Calculated properties

trigonal SrCu2GeS4 (space group P3_221); r2SCAN meta-GGA; powder d_eff 2.10 pm/V; d_max for E(2ω) ∥ E(ω) 3.04 pm/V; Miller coefficient 0.010 pm/V
Ba3MgTaNbO9 (space group P3m1); r2SCAN meta-GGA; F_vib including zero-point energy at 50 K 58 meV per atom; F_vib including zero-point energy at 100 K 56 meV per atom; F_vib including zero-point energy at 200 K 44 meV per atom; F_vib including zero-point energy at 298 K 25 meV per atom; F_vib including zero-point energy at 600 K -73 meV per atom; F_vib including zero-point energy at 1000 K -259 meV per atom
monoclinic Nb6C5 (space group C2/m); r2SCAN meta-GGA; niobium phonon band centre 213 cm-1; carbon phonon band centre 587 cm-1
cubic CaMgNiH4 (space group P2_13), hole-type charge carriers; HSE06 + spin-orbit coupling; thermopower at 600 K for a doping level of 1e+18 cm⁻³ 785 μV/K; thermopower at 600 K for a doping level of 1e+19 cm⁻³ 586 μV/K; thermopower at 600 K for a doping level of 1e+20 cm⁻³ 388 μV/K; thermopower at 600 K for a doping level of 1e+21 cm⁻³ 190 μV/K
CaP2S6 (space group C2/c), at 300 K; r2SCAN meta-GGA; median velocity of phonons carrying heat along the worst-conducting direction 1.7 km/s; median lifetime of phonons carrying heat along the worst-conducting direction 5.3 ps
rhombohedral gallium telluride (GaTe) (space group R3m), hole-type charge carriers; HSE06 + spin-orbit coupling; thermopower at 900 K for a doping level of 1e+18 cm⁻³ 462 μV/K; thermopower at 900 K for a doping level of 1e+19 cm⁻³ 313 μV/K; thermopower at 900 K for a doping level of 1e+20 cm⁻³ 142 μV/K
tetragonal Zr2Pt2AlBi (space group I-42d); r2SCAN meta-GGA; highest polar LO phonon frequency 293 cm-1
cubic Ba2ScAsO6 (space group Fm-3m), T = 300 K; r2SCAN meta-GGA; lattice thermal conductivity 10 W/mK; κ_L (isotopically pure) 10 W/mK; lattice thermal conductivity at a crystallite size of 100 nm 5.8 W/mK; lattice contribution to the thermal diffusivity 3.9 mm²/s; isochoric volumetric heat capacity 2.59 MJ/(m³ K); heat-capacity-weighted anharmonic linewidth (% of frequency) 1.7
hexagonal Y2In (space group P6_3/mmc); r2SCAN meta-GGA; average on-site harmonic force constant for yttrium 76 N/m; average on-site harmonic force constant for indium 72 N/m
trigonal Ac2GeCl2 (space group P-3m1), T = 300 K; r2SCAN+rVV10; 50% quantile of the κ_L-weighted phonon frequency distribution 35 cm-1; 90% quantile of the κ_L-weighted phonon frequency distribution 93 cm-1
monoclinic MnAuO3 (space group P2_1/m); r2SCAN+U; average on-site harmonic force constant for manganese 308 N/m; average on-site harmonic force constant for gold 494 N/m; average on-site harmonic force constant for oxygen 248 N/m
FeB-type thorium monosilicide; PBEsol + spin-orbit coupling; critical temperature T_c (Coulomb pseudopotential μ* = 0.10) 1.0 K; critical temperature T_c (Coulomb pseudopotential μ* = 0.16) 0.20 K